Crystal	Symmetry	Case	Method	Conduction-band effective mass [m_0]
AgLiTa2O6	Cmmm	at 3 GPa	RPBE	0.42